DFT results

SiH2I adsorbed on Si-terminated CoSi2(111) precovered with 3.4 acac per nm², 1.49 nm² cell, acac: acetylacetonate | rev-vdW-DF2 (remark: the surface itself rearranges; the layer rearranges into a higher form than its reference, and a lower one may exist; the layer has a lower arrangement that the search missed) | shortest bond from adsorbate Si to surface Co 2.26 Å | shortest bond from adsorbate Si to surface Si 2.58 Å | longest Si-H bond length within the adsorbate 1.51 Å | Si-I bond length within the adsorbate 2.65 Å
SiH2CH3_ad on the CoSi(100) facet terminated by both Co and Si and already bearing CO at a surface density of 3.4 nm⁻², cell cross-section 1.17 nm^2 | rev-vdW-DF2 | shortest bond from adsorbate Si to surface Co 2.31 Å | shortest bond from adsorbate Si to surface Si 2.69 Å | shortest bond from adsorbate H to surface Co 1.58 Å | C-H bond length within the adsorbate 1.10 Å | C-Si bond length within the adsorbate 1.89 Å | longest Si-H bond length within the adsorbate 1.74 Å